First-principles data

crystal  system  method  remark  adsorption energy before reaction (negative if bound) [eV]  reaction energy (from the separated reactants to the separated products) [eV]  reaction energy (from the separated reactants to the separated products, at the best site found) [eV]  reaction energy (from the separated reactants to the adsorbed products, before desorption) [eV]  desorption energy of the gaseous product [eV]
α-cristobalite SiO2(101) slab with 4.9 single Si–OH groups per square nanometer of surface  reaction O-WCl5* + H2O → O-WCl4(OH)* + HCl (co-reactant's ligand exchange; following O-H* + WCl6 → O-WCl5* + HCl; the grafted W is bonded to one O of the surface), calculated in a cell of 1.63 square nanometers  RPBE//r2SCAN+rVV10  not checked against measurements  -0.38  -0.10  -0.19  -0.17  0.07